Computed values

crystal  space group  method  result
As1 Ca2 Ni4 Sb3  P-4m2  DFT-r2SCAN  unscreened plasma energy of free electrons 3.89 eV; least unscreened plasma energy over polarisations 2.93 eV; lowest plasmon 15.55 eV; plasmonic quality −ε1/ε2 at 633 nm 0.37; sunlight absorbed by an opaque piece 42 %; daylight through a 10 nm film 47 %
In1 Mn1 Ni2  I4/mmm  DFT-r2SCAN  reflectance (450 nm) 37 %; reflectance (550 nm) 50 %; reflectance (633 nm) 50 %; reflectance (650 nm) 50 %
Fe1 I1 O2 Sr1  C2/m  r²SCAN+U  magnetic moment 0.00 μB/atom
Ca2 Pd1 Si2  C2/m  DFT-r2SCAN  elastic constant (C46) 6.1 GPa